Simulation summary

compound & case & method & remark & result \\
\hline
amorphous 1:4:1 indium-gallium-zinc oxide & O atom (bonded to 3 Ga at 1.82 to 1.99 Å), defect-free, melt-quenched sample 1 & LAK on r2SCAN geometries & such values missed their lab check; a learned potential made the glass & quadrupole coupling C_Q of ¹⁷O 3.86 MHz \\
amorphous InGaZnO4 generated with a cooling rate of 270 K/ps & O atom (bonded to 2 In and 1 Ga; 2.63 Å from the defect) at an O vacancy (charge 0; the missing O was bonded to 1 In and 2 Ga; nearest metals Ga at 1.4 Å, Ga at 1.5 Å, In at 2.3 Å, In at 3.3 Å and In at 3.7 Å) & HSE06 on r2SCAN geometries & such values missed their lab check; a learned potential made the glass; includes a lasting rearrangement of the glass & quadrupole coupling C_Q of ¹⁷O 4.45 MHz \\
amorphous 1:1:4 indium-gallium-zinc oxide & O atom (bonded to 1 Ga and 3 Zn; 3.60 Å from the defect) at interstitial H (charge -1; as a hydroxyl; nearest metals Zn at 2.4 Å, Zn at 2.5 Å, Ga at 2.5 Å, Ga at 2.8 Å and In at 3.2 Å) & LAK on r2SCAN geometries & such values missed their lab check; a learned potential made the glass; it may ionize in a larger cell; metals trap two of the electrons, and in HSE06 such forms are almost never as stable as charge +1; includes a lasting rearrangement of the glass & quadrupole coupling C_Q of ¹⁷O -2.11 MHz \\
amorphous In-Ga-Zn oxide (In:Ga:Zn = 3:1:2) & O atom (bonded to 2 In and 1 Zn at 2.03 to 2.24 Å), defect-free, quenched sample 2 & HSE06 on r2SCAN geometries & such values missed their lab check; a learned potential made the glass & quadrupole coupling C_Q of ¹⁷O -2.71 MHz \\
amorphous gallium-zinc oxide (1:5 Ga:Zn) & O atom (bonded to 1 Ga and 2 Zn at 1.81 to 1.93 Å), defect-free, melt-quenched sample 1 & r²SCAN & such values missed their lab check; a learned potential made the glass & quadrupole coupling C_Q of ¹⁷O 3.86 MHz; field-gradient asymmetry η 0.66 \\
amorphous 4:1:1 indium-gallium-zinc oxide & O atom (bonded to 3 In and 1 Ga; 2.53 Å from the defect) at interstitial H (charge -1; as a hydroxyl; nearest metals Ga at 2.5 Å, In at 2.6 Å, In at 2.7 Å, Ga at 2.8 Å and In at 3.1 Å) & HSE06 on r2SCAN geometries & such values missed their lab check; a learned potential made the glass; metals trap two of the electrons, and in HSE06 such forms are almost never as stable as charge +1; includes a lasting rearrangement of the glass & quadrupole coupling C_Q of ¹⁷O 3.21 MHz \\
amorphous 5:1:6 indium-gallium-zinc oxide & O atom (bonded to 2 In and 1 Zn; 3.16 Å from the defect) at an O vacancy (charge +2; the missing O was bonded to 1 In, 1 Ga and 2 Zn; nearest metals Zn at 2.0 Å, Ga at 2.1 Å, In at 2.3 Å, Zn at 2.8 Å and Zn at 3.0 Å) & r²SCAN & such values missed their lab check; a learned potential made the glass & quadrupole coupling C_Q of ¹⁷O 5.16 MHz; field-gradient asymmetry η 0.34 \\
amorphous 2:1:2 indium-gallium-zinc oxide & O atom (bonded to 2 In and 2 Zn; 3.17 Å from the defect) at an O vacancy (charge 0; the missing O was bonded to 1 In, 1 Ga and 1 Zn; nearest metals Ga at 1.5 Å, Zn at 1.6 Å, In at 2.2 Å, Zn at 3.3 Å and Zn at 3.4 Å) & HSE06 on r2SCAN geometries & such values missed their lab check; a learned potential made the glass & quadrupole coupling C_Q of ¹⁷O 1.83 MHz \\